DFT results

bare W(110) slab, MoF6 adsorbed on a full inhibitor layer of acetic acid (bound by AcOH → C2H3O2* + ½ H2; 7.4 per nm²), less one molecule per cell,, 1.48 nm² supercell, gas pressure 10 Pa by transition-state theory on r2SCAN+rVV10 (remark: not checked against measurements; each molecule is taken to wait as the bound ion; the adsorbed precursor is ionized, so this holds only at about one per cell; with estimated vibrations) → log₁₀ of the equilibrium fractional surface coverage of the undissociated molecule at 400 °C, reactions excluded 0.0
amorphous HfO2 with 6.7 OH per nm², tetrakis(dimethylamido)hafnium adsorbed on a full inhibitor layer of aniline (bound by aniline + OH* → C6H6N* + H2O; 4.2 per nm²), less one molecule per cell,, 1.19 nm² cell, gas at 10 Pa by transition-state theory on ωB97M-V//r2SCAN+rVV10 (remark: not checked against measurements; one patch of a glass that a learned potential made; with estimated vibrations) → log₁₀ of the equilibrium fractional surface coverage of the undissociated molecule at 250 °C, reactions excluded -5.5
bare Ru(0001) slab, HfCl4 adsorbed on a full inhibitor layer of butanethiol (bound by BuSH → C4H9S* + ½ H2; 5.7 per nm²), less one molecule per cell,, 1.57 nm² supercell, gas pressure 10 Pa by transition-state theory on optB88-vdW//r2SCAN+rVV10 (remark: not checked against measurements; with estimated vibrations) → log₁₀ of the equilibrium fractional surface coverage of the undissociated molecule at 250 °C, reactions excluded -7.9
amorphous Si3N4 with 4.3 NH2 and 4.3 NH per nm², (2,4-dimethylpentadienyl)(ethylcyclopentadienyl)ruthenium adsorbed on a full inhibitor layer of acetic acid (bound by AcOH + NH2* → C2H3O2* + NH3; 4.3 per nm²), 1.16 nm² cell, gas at 10 Pa by transition-state theory on HSE06-D3(BJ)//r2SCAN+rVV10 (remark: not checked against measurements; one patch of a glass that a learned potential made; the slab has a lower form; with estimated vibrations) → log₁₀ of the equilibrium fractional surface coverage of the undissociated molecule at 250 °C, reactions excluded -6.2
non-crystalline InGaZnO4 with 6.9 surface OH groups per square nanometer, tetrakis(dimethylamido)hafnium adsorbed on a full inhibitor layer of (dimethylamino)trimethylsilane (bound by SiMe3(NMe2) + H* → SiC3H9* + C2H7N; 3.4 per nm²), less one molecule per cell,, 1.16 nm² supercell, gas pressure 10 Pa by transition-state theory on optB88-vdW//r2SCAN+rVV10 (remark: not checked against measurements; one patch of a glass that a learned potential made; the slab has a lower form; with estimated vibrations) → log₁₀ of the equilibrium fractional surface coverage of the undissociated molecule at 250 °C, reactions excluded -5.8
bare C54-TiSi2(001), tricarbonyl(trimethylenemethane)ruthenium adsorbed on a full inhibitor layer of (dimethylamino)trimethylsilane (bound by SiMe3(NMe2) → SiC3H9* + C2H6N*; 1.3 per nm²), 1.57 nm² cell, gas at 10 Pa by transition-state theory on r2SCAN+rVV10 (remark: not checked against measurements; the slab has a lower form; with estimated vibrations) → log₁₀ of the equilibrium fractional surface coverage of the undissociated molecule at 250 °C, reactions excluded -9.1
non-crystalline SiO2 with 4.1 surface OH groups per square nanometer, bis(cyclopentadienyl)ruthenium adsorbed on a full inhibitor layer of butylphosphonic acid (bound by BuPO3H2 + OH* → PC4H10O3* + H2O; 3.4 per nm²), 1.45 nm² supercell, gas pressure 10 Pa by transition-state theory on r2SCAN+rVV10 (remark: not checked against measurements; one patch of a glass that a learned potential made; the slab has a lower form; with estimated vibrations) → log₁₀ of the equilibrium fractional surface coverage of the undissociated molecule at 250 °C, reactions excluded -5.4
non-crystalline Al2O3 with 7.2 surface OH groups per square nanometer, Mo(CO)6 adsorbed on a full inhibitor layer of ethanol (bound by EtOH + OH* → C2H5O* + H2O; 5.4 per nm²), 1.11 nm² supercell, gas pressure 10 Pa by transition-state theory on rev-vdW-DF2//r2SCAN+rVV10 (remark: not checked against measurements; one patch of a glass that a learned potential made; the slab has a lower form; with estimated vibrations) → log₁₀ of the equilibrium fractional surface coverage of the undissociated molecule at 250 °C, reactions excluded -8.8
bare Mo(110) slab, trimethylgallium adsorbed on a full inhibitor layer of aniline (bound by aniline → C6H6N* + ½ H2; 2.6 per nm²), less one molecule per cell,, 1.54 nm² supercell, gas pressure 10 Pa by transition-state theory on rev-vdW-DF2//r2SCAN+rVV10 (remark: not checked against measurements; with estimated vibrations) → log₁₀ of the equilibrium fractional surface coverage of the undissociated molecule at 250 °C, reactions excluded 0.0
bare Cu(111) slab, bis(ethylcyclopentadienyl)ruthenium adsorbed on a full inhibitor layer of hexanethiol (bound by HexSH → C6H13S* + ½ H2; 6.1 per nm²), less one molecule per cell,, 1.48 nm² supercell, gas pressure 10 Pa by transition-state theory on r2SCAN+rVV10 (remark: not checked against measurements; with estimated vibrations) → log₁₀ of the equilibrium fractional surface coverage of the undissociated molecule at 250 °C, reactions excluded -8.8
TiN(111) terminated by a full O overlayer where the next N plane would sit, with one H per three O, RuO4 adsorbed, 0.93 nm² supercell, gas pressure 10 Pa by transition-state theory on rev-vdW-DF2//r2SCAN+rVV10 (remark: not checked against measurements; includes a rearrangement of the surface) → log₁₀ of the equilibrium fractional surface coverage of the undissociated molecule at 250 °C, reactions excluded 0.0
amorphous TiO2 with 4.1 OH per nm², tricarbonyl(trimethylenemethane)ruthenium adsorbed on a full inhibitor layer of butanethiol (bound by BuSH + OH* → C4H9S* + H2O; 2.7 per nm²), less one molecule per cell,, 1.46 nm² cell, gas at 10 Pa by transition-state theory on optB88-vdW//r2SCAN+rVV10 (remark: not checked against measurements; one patch of a glass that a learned potential made; with estimated vibrations) → log₁₀ of the equilibrium fractional surface coverage of the undissociated molecule at 250 °C, reactions excluded -6.9